When monoclinic PtNiZn$_{3}$ [C2/c, #15] is calculated with MACE-MPA-0 (machine-learned potential) (remark: without LO-TO splitting), the top zone-centre optical mode is 216 cm^-1.

We ran MACE-MPA-0 (machine-learned potential) on trigonal La$_{3}$P$_{2}$S [P-3m1, #164] (remark: without LO-TO splitting) and found that its top zone-centre optical mode is 254 cm^-1.

We ran DFT (PBEsol) on hexagonal LaInAl [P-6m2, #187] (remark: without LO-TO splitting) and found that its top zone-centre optical mode is 272 cm^-1.

We ran DFT (PBEsol) on hexagonal Nb$_{2}$CuZn$_{3}$ [P6$_{3}$/mmc, #194] (remark: without LO-TO splitting) and found that its top zone-centre optical mode is 323 cm^-1.

When tetragonal MgTaRh$_{2}$ [P4/mmm, #123] is calculated with PBEsol+SOC (remark: without LO-TO splitting), the top zone-centre optical mode is 288 cm^-1.

We ran SevenNet-l3i5 (machine-learned potential) on tetragonal ScPd$_{7}$Ge$_{2}$ [I4/mmm, #139] (remark: without LO-TO splitting) and found that its top zone-centre optical mode is 228 cm^-1.

When Ti2NbRh3 [P4/mmm] is calculated with PET-MAD-S 1.6 (machine-learned potential) (remark: without LO-TO splitting), the top zone-centre optical mode is 256 cm^-1.

We ran PET-OMat-S (machine-learned potential) on tetragonal YScCu [I4mm, #107] (remark: without LO-TO splitting) and found that its top zone-centre optical mode is 172 cm^-1.

We ran PET-MAD-S 1.6 (machine-learned potential) on Na2CdSiSe4 [I-42m] (remark: without LO-TO splitting) and found that its top zone-centre optical mode is 404 cm^-1.

We ran PET-OMat-S (machine-learned potential) on trigonal Sc$_{2}$Rh$_{3}$Ga [P-3m1, #164] (remark: without LO-TO splitting) and found that its top zone-centre optical mode is 268 cm^-1.

We ran MACE-MPA-0 (machine-learned potential) on rhombohedral LaRhCuZn [R3m, #160] (remark: without LO-TO splitting) and found that its top zone-centre optical mode is 208 cm^-1.

We ran DFT (PBEsol) on HfTi3As2P2 [P3m1] (remark: without LO-TO splitting) and found that its top zone-centre optical mode is 415 cm^-1.

When monoclinic Ag$_{8}$Al$_{3}$ [C2/m, #12] is calculated with MACE-MPA-0 (machine-learned potential) (remark: without LO-TO splitting), the top zone-centre optical mode is 203 cm^-1.

We ran rVV10 on monoclinic Hf$_{2}$ZrS$_{4}$Se$_{2}$ [C2, #5] (remark: without LO-TO splitting) and found that its top zone-centre optical mode is 303 cm^-1.

When trigonal Fe$_{3}$Co$_{2}$Pt [P-3m1, #164] is calculated with EAM (force field) (remark: without LO-TO splitting), the top zone-centre optical mode is 294 cm^-1.

When orthorhombic Bi$_{2}$S$_{2}$Se [Immm, #71] is calculated with DFT (PBEsol) (remark: without LO-TO splitting), the top zone-centre optical mode is 213 cm^-1.

When rhombohedral Au$_{3}$In$_{3}$Sn [R-3, #148] is calculated with DFT (PBEsol) (remark: without LO-TO splitting), the top zone-centre optical mode is 149 cm^-1.

When orthorhombic LaRhAl$_{2}$ [Cmcm, #63] is calculated with MACE-MPA-0 (machine-learned potential) (remark: without LO-TO splitting), the top zone-centre optical mode is 302 cm^-1.

We ran DFT (PBEsol) on rhombohedral Ti$_{2}$TaNbC$_{3}$ [R3m, #160] (remark: without LO-TO splitting) and found that its top zone-centre optical mode is 691 cm^-1.

We ran rVV10 on triclinic ReSTe [P-1, #2] (remark: without LO-TO splitting) and found that its top zone-centre optical mode is 402 cm^-1.

We ran SevenNet-l3i5 (machine-learned potential) on Au3Ag8 [C2/m] (remark: without LO-TO splitting) and found that its top zone-centre optical mode is 147 cm^-1.

We ran DFT (PBEsol) on hexagonal ordered Sc$_{2}$In$_{0.5}$Al$_{0.5}$ [P-6m2, #187] (remark: without LO-TO splitting) and found that its top zone-centre optical mode is 285 cm^-1.

When tetragonal FeCo$_{5}$Ni$_{2}$ [I4/mmm, #139] is calculated with EAM (force field) (remark: without LO-TO splitting), the top zone-centre optical mode is 315 cm^-1.

When orthorhombic Co$_{4}$Ni$_{3}$ [Immm, #71] is calculated with DFT (PBEsol) (remark: without LO-TO splitting), the top zone-centre optical mode is 282 cm^-1.

When Hf2VSnS8 [P2/m] is calculated with rVV10 (remark: without LO-TO splitting), the top zone-centre optical mode is 334 cm^-1.

We ran MACE-MPA-0 (machine-learned potential) on tetragonal V$_{2}$Mn$_{3}$Al [P4/mmm, #123] (remark: without LO-TO splitting) and found that its top zone-centre optical mode is 307 cm^-1.

When monoclinic Nb$_{4}$W$_{3}$ [Cm, #8] is calculated with DFT (PBEsol) (remark: without LO-TO splitting), the top zone-centre optical mode is 251 cm^-1.

When rhombohedral La$_{2}$BiS [R-3m, #166] is calculated with PET-OMat-S (machine-learned potential) (remark: without LO-TO splitting), the top zone-centre optical mode is 210 cm^-1.

We ran DFT (r2SCAN) on GdCuGe [P63/mmc] (remark: without LO-TO splitting) and found that its top zone-centre optical mode is 235 cm^-1.

When cubic MgHfNiZn [F-43m, #216] is calculated with DFT (PBEsol) (remark: without LO-TO splitting), the top zone-centre optical mode is 284 cm^-1.

We ran DFT (PBEsol) on La2Pd3Zn6 [P-62m] (remark: without LO-TO splitting) and found that its top zone-centre optical mode is 222 cm^-1.

We ran DFT (PBEsol) on orthorhombic zinc diphosphide [Pna2$_{1}$, #33] (remark: without LO-TO splitting) and found that its top zone-centre optical mode is 469 cm^-1.